Simulation summary

Within rev-vdW-DF2//PBE0-D3(BJ), the gas-phase reaction Al(CH3CH(CH2)CH3)2(Me-amd) → Al(CH3CH(CH2)CH3)(Me-amd)(CH3) + CH3CHCH2 (Me-amd: N,N'-dimethylacetamidinate) (remark: the same calculation in ωB97M-V missed its lab check on main-group barriers) is found to have an activation enthalpy at 298 K (one step) of 195.9 kJ mol⁻¹.
wurtzite Al0.75Sc0.25N with 12.5% Y on the cation sublattice (σ = 0, monodomain, single SQS configuration, Al30Sc12Y6N48) was studied in r²SCAN+rVV10 (remark: not checked against measurements), where its piezoelectric stress constant e33 equals 2.57 C/m², its piezoelectric stress constant e31 equals -0.77 C/m², its piezoelectric stress constant e15 equals -0.29 C/m² and its piezoelectric stress constant e31,f of a clamped thin film equals -2.38 C/m².
Within r²SCAN+rVV10, the reaction WCl5 → WCl4* + Cl* (dissociative adsorption) on bare Rh(111) (0.99 nm² cell) (remark: r2SCAN+rVV10's magnetism here may be an artefact) is found to have a Bader net atomic charge on the reacting W atom, transition state of 1.77 e and a Bader net atomic charge on the reacting Cl atom, transition state of -0.44 e.
SH-adsorbed α-cristobalite SiO2 (101) surface, 4.9 single silanol groups/nm² (coverage 0.61 × 10¹⁴ cm⁻², molecular state) was studied in r²SCAN+rVV10, where its min. d(H···O), H-bond with the adsorbed molecule's S-H as the donor equals 2.14 Å and its largest change in S-H bond length on adsorption equals 0.008 Å.
Within rev-vdW-DF2//r²SCAN+rVV10, MoCl5 adsorbed on Ru(0001) surface covered by disordered RuO2 with 3.8 OH/nm² (Ru native-oxide model) (surface cell area 1.57 nm²) (remark: not checked against measurements; includes a change of the surface's moments; includes a rearrangement of the surface; its electronic state is in doubt; one patch of a glass that a learned potential made) is found to have a molecular ΔE_ads (negative for binding) of -2.16 eV.
Within DFT-LDA, tetragonal (P42/nmc) HfO2:Ba with Ba at a cation-site fraction of 3.12% and compensating V_O at an O-site fraction of 1.56% (coherent with the (001) plane of the polar phase at +1% biaxial strain, in its own most stable orientation, one SQS supercell (Hf31BaO63)) (remark: not checked against measurements; the tetragonal cell is distorted, and is tetragonal only on average) is found to have a shortest edge length of the pseudo-cubic unit cell of 5.024 Å, a second-longest pseudocubic lattice parameter of 5.028 Å and a largest of the three pseudocubic cell lengths of 5.254 Å.
Within a collision-limit estimate on CCSD(T)//PBE0-D3(BJ), the gas-phase reaction ZrF4(NH3) → ZrF4 + NH3 (remark: not checked against measurements) is found to have an upper bound on log10(k∞/s⁻¹) at 200 °C of 6.1, an upper bound on log10(k∞/s⁻¹) at 300 °C of 8.0 and an upper bound on log10(k∞/s⁻¹) at 400 °C of 9.2.
The reaction N-H* + HfCp2Cl2 → N-Hf(C5H5)Cl2* + CpH (HfCp2Cl2 = dichlorobis(cyclopentadienyl)hafnium) on amorphous Si3N4 with surface densities of 4.3 NH2 and 4.3 NH per nm² (surface cell area 1.16 nm²) was studied in optB88-vdW//r²SCAN+rVV10 (remark: r2SCAN+rVV10 missed its lab check on barriers; a higher saddle may lie on the way; its edge-sharing tetrahedra may be unusually reactive; one patch of a glass that a learned potential made; the slab has a lower form), where its ΔE‡ relative to the separated reactants equals 0.55 eV.
the gas-phase dissociative electron attachment e⁻ + BCl(NMe2)2 → B(NMe2)2⁻ + Cl was studied in r²SCAN-D4//ωB97X-D3(BJ) (remark: not checked against measurements), where its thermochemical onset at 0 K equals 5.30 eV.
Within transition-state theory with Eckart tunneling on ωB97M-V//ωB97X-D3(BJ), the oxidative addition reaction Ru(CH2CHCHCH2)(CO)2 + SiH2Cl2 → RuH(CH2CHCHCH2)(SiHCl2)(CO)2 in the gas phase (remark: this method missed its lab check on rates; a far lower saddle may exist; may be far slower at low pressure) is found to have a base-10 logarithm of the limiting high-pressure rate constant k_∞ in cm³ molecule⁻¹ s⁻¹ at 100 °C of -17.9, a base-10 logarithm of the limiting high-pressure rate constant k_∞ in cm³ molecule⁻¹ s⁻¹ at 200 °C of -17.3, a base-10 logarithm of the limiting high-pressure rate constant k_∞ in cm³ molecule⁻¹ s⁻¹ at 300 °C of -16.9 and a base-10 logarithm of the limiting high-pressure rate constant k_∞ in cm³ molecule⁻¹ s⁻¹ at 400 °C of -16.6.
h-BN-like Al0.67Sc0.33N with 16.7% Ga substitution on the cation sublattice, layers constrained to be planar (in-plane cell vectors of the wurtzite phase's (0001) plane scaled by -1% biaxial strain, one special quasi-random Al24Sc16Ga8N48 cell) was studied in HSE06 on r²SCAN+rVV10 geometries (remark: not checked against measurements), where its ΔE relative to the wurtzite film equals 335.2 meV per formula unit.
Within PBE0-D3(BJ)//ωB97X-D3(BJ), the gas-phase dissociative electron attachment e⁻ + BuPO3H2 → CH2CH2P(O)(OH)2 + C2H5⁻ (parent molecule: butylphosphonic acid) (remark: not checked against measurements) is found to have a thermochemical onset at 0 K of 3.99 eV.
bulk Si (Fd-3m) containing Sn_Si defects at a site fraction of 1.56% (7.7×10²⁰ cm⁻³) (periodically doped with neutral impurities, r2SCAN cell parameters from before doping, excluding SOC) was studied in LAK on r²SCAN geometries (remark: not checked against measurements), where its rms electron–impurity matrix element times supercell volume at momentum transfer 0.58 Å⁻¹, 0.04 eV from the band edge equals 9 eV Å³.
gaseous AlH2(Me-amd) (Me-amd: N,N'-dimethylacetamidinate) was studied in ωB97X-D3(BJ), where its electric dipole moment equals 4.77 D.
An O atom (bonded to 2 In, 1 Ga and 1 Zn at 1.88 to 2.22 Å) in melt-quenched amorphous InGaZnO4 (quench rate 3 K/ps) (undefected host, quenched structure no. 2) was studied in LAK on r²SCAN geometries (remark: such values missed their lab check; a learned potential made the glass), where its ¹⁷O quadrupolar coupling constant C_Q equals 2.56 MHz.
the aqueous conversion of [Ni(OH)3(H2O)3]⁻ (distorted octahedral, triplet) to [Ni(OH)3(H2O)]⁻ (tetrahedral, triplet) (balanced by liquid water) was studied in r²SCAN-D4/SMD//B3LYP-D4 with no outer waters (remark: not checked against measurements), where its standard Gibbs free energy change at 25 °C equals 0.9 kJ mol⁻¹.
Within r²SCAN, an O atom (bonded to 1 Ga and 2 Zn; to 2 Ga and 1 Zn without the defect; 2.90 Å from the defect) at an O vacancy holding one H (charge +1; as H on metal; the missing O was bonded to 1 In, 1 Ga and 2 Zn; nearest metals Ga at 1.7 Å, In at 2.2 Å, Zn at 2.9 Å, Zn at 3.0 Å and Zn at 3.0 Å) in non-crystalline In–Ga–Zn oxide with [In]:[Ga]:[Zn] = 3:1:2 (remark: such values missed their lab check; a learned potential made the glass; includes a lasting rearrangement of the glass) is found to have a ¹⁷O quadrupolar coupling constant C_Q of 4.82 MHz and a η (EFG) of 0.39.
Within RPBE//r²SCAN+rVV10, the reaction MoCl5 → MoCl4* + Cl* on Ru(0001), with a full layer of H in fcc hollows (1.01 nm² cell) (remark: r2SCAN+rVV10 missed its lab check on barriers) is found to have a ΔE‡ relative to the separated reactants of 1.08 eV.
Within r²SCAN+rVV10, CH4/a-HfO2 with 6.7 surface OH groups per nm² (coverage 0.84 × 10¹⁴ cm⁻², molecular state) (remark: not checked against measurements; one small patch, and a learned potential made the glass) is found to have a ΔE_ads (negative means binding) of -0.29 eV.
Ta(HN(CH3)2)(N(CH3)2)4N adsorbed on N-terminated ε-TaN(10-11) was studied in r²SCAN+rVV10//rev-vdW-DF2 (remark: the same calculation in rev-vdW-DF2 missed its lab check; some starts fell apart, so it may be short-lived), where its formation energy taking Ta(s), CH4(g), NH3(g) and H2(g) as the reference states equals 5.45 eV.
an isolated pair of neutral Cl and Cs atoms (lowest electronic state found, relative to the separate atoms) was studied in scalar-relativistic LDA (remark: not checked against measurements), where its two-body interaction energy at 1.2 Å separation equals 82.61 eV, its two-body interaction energy at 1.3 Å separation equals 55.83 eV, its two-body interaction energy at 1.4 Å separation equals 37.49 eV, its two-body interaction energy at 1.5 Å separation equals 25.25 eV, its two-body interaction energy at 1.6 Å separation equals 16.85 eV and its two-body interaction energy at 1.8 Å separation equals 6.329 eV.
Within PBE0-D3(BJ)//ωB97X-D3(BJ), the gas-phase dissociative ionization e⁻ + SnH3(NHMe) → SnH3⁺ + NHMe + 2 e⁻ (remark: not checked against measurements) is found to have a thermochemical onset at 0 K of 10.30 eV.
Within r²SCAN, an O atom (bonded to 1 In and 2 Zn at 1.88 to 2.09 Å) in non-crystalline In–Ga–Zn oxide with [In]:[Ga]:[Zn] = 2:1:1 (undefected host, quenched structure no. 3) (remark: such values missed their lab check; a learned potential made the glass) is found to have a ¹⁷O quadrupolar coupling constant C_Q of 4.09 MHz and a η (EFG) of 0.70.
a shorted capacitor of tetragonal (P4mm) BaTiO3 (001) between Al(001) electrodes (16 cation planes thick, ending in TiO2 below and BaO above, fcc Al strained to fit the film, abrupt single-domain model, polarized away from the top interface, planes counted from the interface that the polarization points away from) was studied in r²SCAN+rVV10 (remark: not checked against measurements; an electrode reconstructed), where its mean cation Bader charge q_Bader in cation plane 7 equals 1.56 e, its mean cation Bader charge q_Bader in cation plane 8 equals 2.28 e, its mean cation Bader charge q_Bader in cation plane 9 equals 1.56 e, its mean cation Bader charge q_Bader in cation plane 10 equals 2.28 e, its mean cation Bader charge q_Bader in cation plane 11 equals 1.56 e and its mean cation Bader charge q_Bader in cation plane 12 equals 2.27 e.
Within RPBE//rev-vdW-DF2, on Co(0001), the step SiH3OC(CH3)(CHC(CH3)(O))(a) → acac(a) + SiH3(a) (acac: acetylacetonate) (remark: a lower, chelated state may have been missed; the path may rise further; it probably has a faster way to split; only an estimate, as no saddle converged; further bonds break past the saddle; the reactant is unbound in this method, so this means little; the top lies below the separated reactants or products) is found to have an E_TS − E_IS, with the adsorbed reactant as initial state of -0.36 eV.
the dissociation of adsorbed CH3CH2CH2CH2 into adsorbed CH3CH2CH2CH and H on the Al/Rh-terminated RhAl(110) surface was studied in RPBE//rev-vdW-DF2 (remark: not checked against measurements), where its energy of reaction with all species adsorbed separately equals 0.26 eV.
the aqueous cleavage of the Ge-O bond of Ge(OH)3-OSi(OH)3 (a cluster model of SiGe's oxide) by water (3 further explicit waters, in pure water, associative path) was studied in LC-ωPBE-D3(BJ)/SMD//B3LYP-D4 (remark: this method missed its lab check; the vibrations don't confirm a saddle), where its fourth transition-state free energy with respect to infinitely separated reactants (germanium–oxygen bond cleavage, 25 °C) equals 43.7 kJ mol⁻¹.
One impact of a neutral 5 eV Cl atom on pristine Mo(110) (normal impact on a slab at 0 K, aimed 0.1 Å away from the topmost Mo, with a top Mo atom 0.10 Å off the incident axis and another Mo, 2.1 Å deep, 1.47 Å off it, signed depth from the topmost host atom, negative outward) was studied in r²SCAN molecular dynamics (remark: one trajectory, not a mean), where its potential energy change ΔV at 69.9 fs along the trajectory equals 0.98 eV, its potential energy change ΔV at 89.8 fs along the trajectory equals 1.73 eV and its potential energy change ΔV at 133.4 fs along the trajectory equals 3.26 eV.
Within RPBE//r²SCAN+rVV10, the etch step (*Ge)2SiCl2 + Cl(g) → (*Ge)SiCl3 + *Ge• (Cl• breaking the Si-Ge back bond, from the Si side; once the site has reacted with 1 Cl2; Ge in place of two of the site's Si neighbours) on Si(100)(2×1)-Cl, one Cl atop each dimer atom (1.18 nm² supercell) (remark: not checked against measurements; includes the strain of a crowded layer; without the halogen atom's spin-orbit coupling) is found to have an adsorption energy before reaction (negative if bound) of -0.16 eV.
hydrogen ad-atom on a free-standing SnO sheet one layer thick was studied in r²SCAN+rVV10 with spin–orbit coupling (remark: an unsure charge correction; such values missed their lab check), where its transition level ε(−/2−) measured from the VBM equals 4.14 eV, its transition level ε(−/2−) measured down from the CBM equals -0.73 eV and its position of the -1/-2 defect transition level relative to E_vac equals -1.72 eV.
One CH4 molecule in hydrogenated amorphous silicon carbonitride (a-SiCN:H, 39 at.% H, Si36N22C28H54 cell) (one cell's bottleneck site, center-to-nearest-atom distance 2.11 Å in the unperturbed glass, closest contact pair H/H at 1.95 Å, evaluated at the saddle point) was studied in r²SCAN+rVV10 (remark: the glass is a bond-switching model), where its highest harmonic frequency of the guest (host atoms fixed) equals 3180 cm-1, its harmonic wavenumber ν̃ of the 2nd highest guest mode in a rigid glass matrix equals 3150 cm-1, its 3rd largest harmonic wavenumber of the guest species with the host immobilized equals 3130 cm-1, its ω_harm of the guest (4th highest mode, fixed host) equals 3020 cm-1, its ω_harm of the guest (5th highest mode, fixed host) equals 1550 cm-1 and its ω_harm of the guest (6th highest mode, fixed host) equals 1530 cm-1.
Within RPBE, aluminum at the commensurate interface between Cu(111) and the Ta-terminated (0001) surface of trigonal Ta2N (solute coverage 1 atom per 0.72 nm², 13:9 coincidence cell, 13.9° rotation, Ta2N strained -1.2% and -1.2%) (remark: the same calculation in r2SCAN missed its lab check; an idealized interface, with no sites tried inside the Ta2N; the conductor would break within itself first) is found to have a change in ideal work of separation per segregant atom, Rice-Wang thermodynamic model, segregant on the Cu fracture surface (negative if embrittling) of 0.09 eV.